With r2SCAN+rVV10, we obtain for a free-standing (100) film of 6 cation layers cut from polar orthorhombic (Pca21) Hf0.5Zr0.5O2 (polar axis c, Hf and Zr in alternate planes, 1×2 cell, bare, doped with 1 N for O and 1 F for O per 51 Å² cell, dopants in the middle layers) (remark: not checked against measurements; the doped film is only metastable) a ⟨N_cat⟩ of F of 3, a mean F bond distance of 2.270 Å, an average Bader charge of F of -0.82 e, a ⟨N_cat⟩ of N of 4, a mean N bond distance of 2.120 Å and an average Bader charge of N of -1.66 e.